| crystal | space group | case | method | remark | result |
|---|---|---|---|---|---|
| SrZrPd2 | P4/mmm | - | r²SCAN | - | mean atomic volume 22 Å3/atom |
| MoTaSe$_3$Te | Cm, #8 | - | LDA | - | electronic density of states near the Fermi level (within about 0.4 eV) 0.376 states/eV per atom |
| (0 0 1) NiPd$_2$ surface | I4/mmm, #139 | 21.8 Å film | MEAM (force field) | - | surface energy γ 1.6 J m-2 |
| (0 0 1) AlCu$_2$Co$_2$ surface | I4/mmm, #139 | 14.2 Å film | EAM (force field) | - | surface energy γ 1.6 J m-2 |
| (0 1 0) Zr$_3$C$_2$O surface | C2/m, #12 | 4.9 Å film | AM05 | doubtful: it includes the strain energy of another functional's geometry | surface energy γ 2.6 J m-2 |
| LiGeBiTe3 | P3m1 | (11-20) surface, 8.5 Å film | HSE | - | mean nearest-neighbor separation 2.786 Å; film thickness (nucleus to nucleus) 7.054 Å; minimum interatomic distance 2.710 Å |
| GaAuLa$_6$ | C2/m, #12 | substitutional In on the Ga site, 1 in 4 | r²SCAN | doubtful: the cells may differ in a second way, such as a distortion that only some of them made, so their differences needn't come from the stated change | substitution energy E$_{sub}$ 0.2 eV |
| Al$_2$W$_3$Ti$_3$C$_4$ | P3m1, #156 | neutral W vacancy (site 2 of 3), 48-atom cell | r²SCAN | - | electronic density of states near the Fermi level (within about 0.4 eV) 0.397 states/eV per atom |